Simulation summary

| Compound | Symmetry | Functional | CIELAB lightness | a* value | CIELAB b* | CIELAB chroma |
|---|---|---|---|---|---|---|
| Sb2 Te3 | No. 43 | r2SCAN+rVV10 | 85 | -1 | 0.00 | 1 |